Computed values

rhombohedral AgBr6NaSn2 (#146) by r2SCAN+rVV10 => formation energy per atom -0.91 eV atom⁻¹
Cs2Nb3F9 (C2/m) by r2SCAN meta-GGA => formation energy per atom -3.04 eV atom⁻¹
monoclinic Cu3Y2Zn2 (#12) by r2SCAN meta-GGA => formation energy per atom -0.26 eV atom⁻¹
cubic CdF6K2Ni (#225) by r2SCAN+U => formation energy per atom -2.69 eV atom⁻¹